{"compound": "Ca3Sn5", "space_group": "Cmcm", "method": "r2SCAN", "interband contribution to ε2 at 3 eV": 12, "interband contribution to ε2 at 5 eV": 6.1}
{"compound": "Ta3NbS8", "space_group": "R-3m", "method": "r²SCAN+rVV10", "interband contribution to ε2 at 0.5 eV": 0.68, "interband contribution to ε2 at 0.75 eV": 0.77, "interband contribution to ε2 at 1 eV": 7.7, "interband contribution to ε2 at 1.25 eV": 9.4, "interband contribution to ε2 at 1.5 eV": 8.9, "interband contribution to ε2 at 2 eV": 6.1}
{"compound": "Ca2Pd5Au2In", "space_group": "P4/mbm", "method": "r2SCAN", "interband contribution to ε2 at 3 eV": 10, "interband contribution to ε2 at 5 eV": 5.4}
{"compound": "Pt2CuZn3", "space_group": "P-3m1", "method": "r2SCAN", "interband contribution to ε2 at 3 eV": 6.6, "interband contribution to ε2 at 5 eV": 7.1}
{"compound": "BaRhBi2", "space_group": "Cmcm", "method": "r²SCAN+rVV10", "interband contribution to ε2 at 3 eV": 7.8, "interband contribution to ε2 at 5 eV": 8.4}
{"compound": "Hf2Ta2Rh", "space_group": "I4/mmm", "method": "r2SCAN", "interband contribution to ε2 at 0.5 eV": 82, "interband contribution to ε2 at 0.75 eV": 70, "interband contribution to ε2 at 1 eV": 50, "interband contribution to ε2 at 1.25 eV": 32, "interband contribution to ε2 at 1.5 eV": 21, "interband contribution to ε2 at 2 eV": 19}
{"compound": "BaMgGa2Al2", "space_group": "P-3m1", "method": "r2SCAN", "interband contribution to ε2 at 3 eV": 11, "interband contribution to ε2 at 5 eV": 5.5}
{"compound": "La3Ni2Si3", "space_group": "Cmcm", "method": "r2SCAN", "interband contribution to ε2 at 3 eV": 12, "interband contribution to ε2 at 5 eV": 9.6}
{"compound": "Y2Cu3Ag", "space_group": "P4mm", "method": "r2SCAN", "interband contribution to ε2 at 0.5 eV": 17, "interband contribution to ε2 at 0.75 eV": 10, "interband contribution to ε2 at 1 eV": 14, "interband contribution to ε2 at 1.25 eV": 23, "interband contribution to ε2 at 1.5 eV": 17, "interband contribution to ε2 at 2 eV": 17}
{"compound": "Pd3PtAu12", "space_group": "P4/mmm", "method": "r2SCAN", "interband contribution to ε2 at 0.5 eV": 5.9, "interband contribution to ε2 at 0.75 eV": 5.0, "interband contribution to ε2 at 1 eV": 14, "interband contribution to ε2 at 1.25 eV": 19, "interband contribution to ε2 at 1.5 eV": 18, "interband contribution to ε2 at 2 eV": 13}
{"compound": "Sc2AuGa", "space_group": "Fm-3m", "method": "r2SCAN", "interband contribution to ε2 at 3 eV": 12, "interband contribution to ε2 at 5 eV": 8.8}
{"compound": "Ca4PdAu2", "space_group": "R-3m", "method": "r2SCAN", "interband contribution to ε2 at 3 eV": 5.5, "interband contribution to ε2 at 5 eV": 4.6}